{"compound": "amorphous In-Zn oxide (In:Zn = 1:5)", "system": "In atom (bonded to 6 O; 2.92 Å from the defect) at interstitial H (charge -1; as a hydroxyl; nearest metals Zn at 2.5 Å, Zn at 2.5 Å, Zn at 2.6 Å, Zn at 2.7 Å and In at 2.9 Å)", "method": "r2SCAN", "remark": "not checked against measurements; a learned potential made the glass; it may ionize in a larger cell; metals trap two of the electrons, and in HSE06 such forms are almost never as stable as charge +1; includes a lasting rearrangement of the glass; without the cell's charged background, about 0.2 eV higher per unit of positive charge; with the core hole its sign may differ", "initial-state In 1s core-level binding energy shift relative to the In average in the defect-free film [eV]": 0.08, "initial-state In 1s core-level binding energy shift relative to the same atom in the defect-free structure [eV]": -0.15}
{"compound": "amorphous indium gallium zinc oxide with an atomic ratio of In:Ga:Zn = 10:1:1", "system": "In atom (bonded to 6 O; 3.71 Å from the defect) at interstitial H (charge -1; as H on metal; nearest metals In at 1.8 Å, Ga at 2.3 Å, In at 2.9 Å, In at 2.9 Å and In at 3.7 Å)", "method": "r2SCAN", "remark": "not checked against measurements; a learned potential made the glass; usually not the lowest form at this charge; without the cell's charged background, about 0.2 eV higher per unit of positive charge; with the core hole its sign may differ", "initial-state In 1s core-level binding energy shift relative to the In average in the defect-free film [eV]": -0.69, "initial-state In 1s core-level binding energy shift relative to the same atom in the defect-free structure [eV]": -0.11}
{"compound": "amorphous indium gallium zinc oxide with an atomic ratio of In:Ga:Zn = 2:3:1", "system": "In atom (bonded to 6 O; 2.78 Å from the defect) at interstitial H (charge -1; as H on metal; nearest metals Zn at 1.7 Å, Zn at 2.0 Å, In at 2.4 Å, In at 2.8 Å and Ga at 3.6 Å)", "method": "r2SCAN", "remark": "not checked against measurements; a learned potential made the glass; usually not the lowest form at this charge; includes a lasting rearrangement of the glass; without the cell's charged background, about 0.2 eV higher per unit of positive charge; with the core hole its sign may differ", "initial-state In 1s core-level binding energy shift relative to the In average in the defect-free film [eV]": 0.11, "initial-state In 1s core-level binding energy shift relative to the same atom in the defect-free structure [eV]": -0.03}
{"compound": "amorphous indium gallium zinc oxide with an atomic ratio of In:Ga:Zn = 2:1:1", "system": "In atom (bonded to 5 O; to 6 O without the defect; 2.02 Å from the defect) at an O vacancy holding one H (charge -1; as H on metal; the missing O was bonded to 1 In, 1 Ga and 1 Zn; nearest metals Zn at 1.5 Å, Ga at 1.8 Å, In at 2.0 Å, Ga at 2.7 Å and Zn at 3.5 Å)", "method": "r2SCAN", "remark": "not checked against measurements; a learned potential made the glass; the structure isn't a minimum in HSE06; it may ionize in a larger cell; metals trap two of the electrons, and in HSE06 such forms are almost never as stable as charge +1; without the cell's charged background, about 0.2 eV higher per unit of positive charge; with the core hole its sign may differ", "initial-state In 1s core-level binding energy shift relative to the In average in the defect-free film [eV]": -0.10, "initial-state In 1s core-level binding energy shift relative to the same atom in the defect-free structure [eV]": 0.58}